Simulation summary

| Compound | Symmetry | System | Theory | Remark | WF [eV] |
|---|---|---|---|---|---|
| Y3RhPd2Sn3(10-10) surface | #189 | 19.5 Å slab | DFT-PBEsol | - | 3.34 |
| SrScHfPt2 | - | (100) slab, ca. 9 Å thick, outermost platinum exchanged for iridium | DFT-PBEsol | - | 3.33 |
| Y2Pt6Si | R-3m | (0001) surface, 17.3 Å film | mBEEF | - | 5.01 |
| Ta2RuNiSn2 | I-42d | (110) surface, 6.4 Å film | DFT-PBEsol | - | 4.60 |
| KSrBi | - | (10-10) slab, ca. 10 Å thick, outermost bismuth exchanged for antimony | DFT-r2SCAN | - | 3.47 |
| Ag5Al | P-62m | (10-10) surface, 17.1 Å film | DFT-r2SCAN | - | 4.13 |
| BaRh2Sb(11-20) surface | #166 | 6.7 Å slab | r²SCAN+rVV10+SOC | - | 3.48 |
| IrRhPd | P-3m1 | (10-10) surface, 9.4 Å film | DFT (LDA) | - | 5.32 |
| Ti4C2GeSn(11-20) surface | #187 | 6.2 Å slab | DFT-PBEsol | - | 3.51 |
| YPdGa2(010) surface | #63 | 15.0 Å slab | vdW-DF3-opt1 | - | 3.54 |
| L21 HoAu2In(110) surface | - | 4.9 Å slab | DFT-r2SCAN | - | 3.57 |
| MgYSc2Zn4 | R-3m | (10-10) surface, 6.8 Å film | SG4 | - | 3.38 |
| ZrPtSi2(001) surface | #63 | 7.8 Å slab | DFT-HSE06 | - | 4.44 |
| CsRh2As2 | I4/mmm | (101) surface, 3.8 Å film | DFT-r2SCAN | - | 3.91 |
| Sr2O5I(100) surface | #5 | 13.6 Å slab | DFT-PBEsol | - | 3.93 |
| Pd3AuSb8(0001) surface | #148 | 7.5 Å slab | DFT-r2SCAN | - | 4.72 |
| Y3PtAl3Ge2 | P-62m | (10-10) surface, 12.0 Å film | DFT-PBEsol | - | 3.06 |
| NiCu2Al2(010) surface | #8 | 5.3 Å slab | WC | - | 4.25 |
| Sc5Co4Pd(101) surface | #123 | 9.1 Å slab | BEEF-vdW | - | 3.73 |
| RuRh2Pt6 | C2/m | (010) surface, 3.9 Å film | DFT-HSE06 | - | 5.68 |
| AgInSn(11-20) surface | #160 | 8.4 Å slab | HSE12s | - | 4.11 |
| Au2SnBi(100) surface | #59 | 11.0 Å slab | DFT-r2SCAN | - | 4.40 |
| La2IrPd(010) surface | #11 | 6.5 Å slab | N12 | - | 2.77 |
| CaPd2Au4(101) surface | #139 | 8.4 Å slab | r²SCAN+SOC | - | 4.96 |
| Ag4Cu(100) surface | #129 | 11.4 Å slab | r²SCAN+D3(BJ) | - | 4.20 |
| MgSc3Zn | - | (010) slab, approximately 10 Å in thickness, {001}-oriented with respect to the parent tetragonal axes | DFT-r2SCAN | - | 3.28 |
| RhPdZnAl(110) surface | #99 | 4.3 Å slab | BLYP | - | 4.16 |
| SrYPt2P2 | P-3m1 | (11-20) surface, 6.1 Å film | r²SCAN+SOC | - | 3.96 |
| CoPdNi(100) surface | #12 | 5.3 Å slab | HISS | - | 4.22 |
| ZrMn6Ge6(10-11) surface | #191 | 11.5 Å slab | DFT-PBEsol | - | 4.58 |
| ZrCu2Zn | Fm-3m | (110) surface, 6.5 Å film | DFT-PBEsol | - | 4.05 |
| Li3OsO4(010) surface | #12 | 4.3 Å slab | r²SCAN+D3(BJ) | not the ground state | 4.49 |